* NaRuBiSbO6 [R3]: HSE06 largest spin moment on one atom 0.846 μB
* Zr4N [Pm-3m]: r2SCAN computed band gap 0.0 eV
* Sc4SiGeS2 [P2/m]: MACE-MPA-0 (machine-learned potential) bulk modulus 72 GPa
* PdAu5 [C2/m]: r2SCAN computed band gap 0.0 eV
* Mn2Co21B6 [Fm-3m], under 3 GPa pressure: PBEsol density of states within about 0.4 eV of the Fermi level 1.221 states/eV per atom, spin polarisation near the Fermi level -17.19 %, largest spin moment on one atom 2.241 μB
* Co7Al [Fm-3m], ε_biax = +0.75% in the (001) plane: PBEsol energy relative to the unstrained cell 0.802 meV/atom, mean in-plane stress, positive in tension 1.572 GPa
* Co6GaAl5 [Cmmm], +1% biaxial strain in the (001) plane: r2SCAN volume 11 Å³ per atom
* In5Bi3S3 [Pmm2]: AM05 (remark: doubtful: it includes the strain energy of another functional's geometry) formation energy -0.1 eV per atom
* Sb2AsTe [C2/m]: HSE06 (remark: doubtful: it includes the strain energy of another functional's geometry) energy relative to the R-3m order 30.21 meV/atom
* Hf5MoNi4 [P4/mmm], in the Hf5MoRu4 lattice: HISS computed band gap 0.0 eV
* Cu2GaBSe4 [Ama2]: PET-MAD-S 1.6 (machine-learned potential) volume 19 Å³ per atom
* MgHgCdTe3 [P3m1]: PET-OMAD-S (machine-learned potential) volume 34 Å³ per atom
* Al2Hf2O7 [C2/m]: r2SCAN volume 12 Å³ per atom
* PdTe2Br6 [P-1], at 2 GPa: rVV10 longest distance from Te to its first shell of neighbours 2.607 Å, change in volume -9.600 %
* C4H16Cl6N2Pt [Immm], uniaxial ε_[100] = -2.4%, ε⊥ = 0: B3LYP computed band gap 3.9 eV
* In2Ga3P5 [Imm2], ε_biax = +1.6% in the (100) plane: GFN1-xTB (tight binding) energy relative to the unstrained cell 5.206 meV/atom, mean in-plane stress, positive in tension 2.195 GPa